{"compound": "trigonal InAl5P4Sb2", "space_group": "No. 156", "system": "substitutional Se on the Sb site (next to 1 Al and 3 In), 1 in 6", "method": "MS-B86bl", "remark": "doubtful: it includes the strain energy of another functional's geometry", "substitution energy E_sub [eV]": -0.74}
{"compound": "tetragonal La2PoTe", "space_group": "No. 123", "method": "BEEF-vdW", "DOS near EF (about ±0.4 eV) [states/eV per atom]": 0.995, "energy of mixing ΔE_mix (reference states: LaPo and LaTe, both in space group Fm-3m) [meV atom⁻¹]": 8.277}
{"compound": "Ta2MoMn", "space_group": "P4/mmm", "system": "(110) surface, 6.6 Å film", "method": "DFT-HSE06", "DOS near EF (about ±0.2 eV) [states/eV per atom]": 0.661, "largest on-site spin moment [μ_B]": 3.843}
{"compound": "12H polytype of CdI2", "space_group": "No. 164", "system": "two-dimensional crystal, 3 layers", "method": "HSE06+D3", "electron affinity (EA) [eV]": 3.65}
{"compound": "rhombohedral AcRhH6", "space_group": "No. 166", "system": "substitutional Ti on the Rh site, 1 in 4", "method": "DFT-PBEsol", "calculated maximum gap around the Fermi energy [eV]": 1.208, "calculated HOMO-LUMO energy gap ΔEHL [eV]": 0.189}
{"compound": "Ba3PbCu4Te8", "space_group": "I4mm", "method": "DFT-PBEsol", "DOS near EF (about ±0.4 eV) [states/eV per atom]": 0.255}
{"compound": "orthorhombic Sr3Sn2O7", "space_group": "No. 63", "system": "substitutional Br on the O site (site 1 of 4), 1 in 28", "method": "DFT-HSE06", "remark": "doubtful: it includes the strain energy of another functional's geometry", "substitution energy E_sub [eV]": 5.15}
{"compound": "monoclinic Li2MnI5", "space_group": "No. 8", "system": "neutral I monovacancy (site 1 of 4), 32-atom cell, from the pure elements", "method": "r2SCAN+rVV10", "remark": "doubtful: it includes the strain energy of another functional's geometry", "formation energy [eV]": 1.00}
{"compound": "monoclinic Bi2Sb6Te9S3", "space_group": "No. 6", "method": "DFT-PBEsol", "harmonic mean of the directional hole effective masses [m_0]": 0.330}
{"compound": "orthorhombic Ta8Pt", "space_group": "No. 69", "system": "(001) surface plane, 13.6 Å film", "method": "DFT-r2SCAN", "workfunction [eV]": 4.77}
{"compound": "GaAl4As4Sb", "space_group": "Cm", "method": "GFN1-xTB (tight binding)", "volume [Å3/atom]": 22.7}
{"compound": "orthorhombic Pb3Zr2TiO9", "space_group": "No. 38", "system": "neutral Zr monovacancy, 30-atom cell", "method": "DFT-r2SCAN", "average outward displacement of the defect's nearest neighbors [Å]": 0.159, "largest host-atom relaxation distance [Å]": 0.808}
{"compound": "orthorhombic Na4AuCoO5", "space_group": "No. 63", "system": "neutral Na monovacancy (4-fold site), 44-atom cell", "method": "r2SCAN+rVV10", "M_tot per cell [μ_B]": 17, "largest on-site spin moment [μ_B]": 2.944}
{"compound": "ZrSn3S7Se", "space_group": "Pm", "system": "sheet, 2 layers", "method": "HSE06+D3", "calculated minimum direct energy gap [eV]": 1.652, "harmonic mean of the directional hole effective masses [m_0]": 0.322}
{"compound": "rhombohedral InGa6P3As4", "space_group": "No. 160", "system": "neutral P-on-Ga antisite defect (site 4 of 6), 42-atom cell", "method": "DFT-r2SCAN", "M_tot per cell [μ_B]": 0.000, "largest on-site spin moment [μ_B]": 0.000}
{"compound": "Hf3ZrTaS10", "space_group": "P3m1", "system": "neutral S vacancy (site 5 of 10), 45-atom cell, from the pure elements", "method": "TPSS", "remark": "doubtful: it includes the strain energy of another functional's geometry", "formation energy [eV]": 3.28}
{"compound": "orthorhombic InAlSe2", "space_group": "No. 62", "method": "r2SCAN+rVV10", "harmonic mean of the directional hole effective masses [m_0]": 1.093}
{"compound": "Sr3Zr2RuO9", "space_group": "P4/mmm", "system": "Y substituting for Sr (site 1 of 2), 1 in 6", "method": "DFT-PBEsol", "substitution energy E_sub [eV]": -0.24}
{"compound": "cubic Mo15Co", "space_group": "No. 221", "system": "neutral Mo monovacancy (site 1 of 4), 32-atom cell, Mo-rich", "method": "DFT-r2SCAN", "formation energy [eV]": 3.07}
{"compound": "hexagonal Nb2CuC", "space_group": "No. 194", "system": "neutral Cu monovacancy, 32-atom cell", "method": "DFT-r2SCAN", "DOS near EF (about ±0.4 eV) [states/eV per atom]": 0.614}
{"compound": "monoclinic Cd2SnO4", "space_group": "No. 12", "system": "(100) surface plane, 10.0 Å film", "method": "DFT-HSE06", "electron affinity (EA) [eV]": 4.49}
{"compound": "trigonal Y3Ag2Al", "space_group": "No. 164", "system": "(10-10) surface plane, 4.4 Å film", "method": "rev-vdW-DF2", "workfunction [eV]": 3.30}
{"compound": "Cd2TeSe", "space_group": "Pmc21", "method": "DFT-PBEsol", "harmonic mean of the directional hole effective masses [m_0]": 0.152}
{"compound": "tetragonal MnRh5In4", "space_group": "No. 123", "system": "(110) surface plane, 4.5 Å film", "method": "DFT-PBEsol", "workfunction [eV]": 4.61}
{"compound": "MoWO6", "space_group": "P4mm", "method": "WC", "calculated HOMO-LUMO energy gap ΔEHL [eV]": 0.132}
{"compound": "monoclinic Pd3NiSi4", "space_group": "No. 6", "method": "r2SCAN+SOC", "DOS near EF (about ±0.4 eV) [states/eV per atom]": 0.279}
{"compound": "Y4IrAg3", "space_group": "P4/mmm", "system": "(110) surface, 12.4 Å film", "method": "MVS", "remark": "doubtful", "DOS near EF (about ±0.2 eV) [states/eV per atom]": 0.711}
{"compound": "tetragonal Mg2CdZnO4", "space_group": "No. 123", "system": "neutral Zn monovacancy, 32-atom cell", "method": "DFT-PBEsol", "remark": "doubtful: the moment doesn't fit the electron count, so bands are partly filled on this k-mesh", "M_tot per cell [μ_B]": 1.75, "largest on-site spin moment [μ_B]": 0.154}
{"compound": "tetragonal HfTi3P2", "space_group": "No. 107", "method": "SevenNet-0 (machine-learned potential)", "volume [Å3/atom]": 15.4}
{"compound": "In4PAs2Sb", "space_group": "I-42m", "system": "Sn substituting for In, 1 in 16", "method": "DFT-r2SCAN", "cell parameter a [Å]": 6.204, "cell length c [Å]": 12.29, "average of the 4 shortest interatomic distances from the doping site [Å]": 2.709, "volume change per atom [%]": 0.953}
{"compound": "rhombohedral UO2F2", "space_group": "No. 166", "method": "HSE06+D3(BJ)", "calculated minimum direct energy gap [eV]": 4.995, "harmonic mean of the directional hole effective masses [m_0]": 4.438}
{"compound": "orthorhombic NbW3Se8", "space_group": "No. 44", "system": "substitutional Sb on the W site (site 1 of 2), 1 in 6", "method": "vdW-DF", "DOS near EF (about ±0.4 eV) [states/eV per atom]": 0.236}